CoSn<sub>2</sub> (Fm-3m), +1% biaxial strain in the (001) plane, other dimensions held by MACE-MPA-0 (machine-learned potential) → lowest Γ-point phonon frequency excluding acoustic modes (imaginary reported as negative) 138.9 cm⁻¹
SnGe4Si (Imm2) by MACE-MPA-0 (machine-learned potential) → lowest Γ-point phonon frequency excluding acoustic modes (imaginary reported as negative) 68.36 cm⁻¹
VIr<sub>2</sub>Rh (P4/mmm) by DFT-HSE06 → lowest Γ-point phonon frequency excluding acoustic modes (imaginary reported as negative) 104.5 cm⁻¹
IrNiGe<sub>4</sub> (P4/mmm) by MACE-MPA-0 (machine-learned potential) → lowest Γ-point phonon frequency excluding acoustic modes (imaginary reported as negative) 84.22 cm⁻¹
Ta2NbWRu2 (Cmmm, #65), at a pressure of 15 GPa by DFT-PBEsol → lowest Γ-point phonon frequency excluding acoustic modes (imaginary reported as negative) 112.2 cm⁻¹
rock-salt NbC (Fm-3m), +1.5% uniaxial strain along [111] by PET-MAD-S 1.6 (machine-learned potential) → lowest Γ-point phonon frequency excluding acoustic modes (imaginary reported as negative) 416.1 cm⁻¹
CaLaAl<sub>2</sub>Si<sub>2</sub> (P-3m1) by DFT-PBEsol → lowest Γ-point phonon frequency excluding acoustic modes (imaginary reported as negative) 77.32 cm⁻¹, ab-plane electron-phonon resistivity at 300 K 44.31 micro-ohm cm, c-axis resistivity due to electron-phonon scattering at 300 K 74.41 micro-ohm cm, total EPC strength λ 0.583, electron mean free path at 300 K 4.318 nm
PtSi3C3Sn (Pm) by DFT-PBEsol → lowest Γ-point phonon frequency excluding acoustic modes (imaginary reported as negative) 81.09 cm⁻¹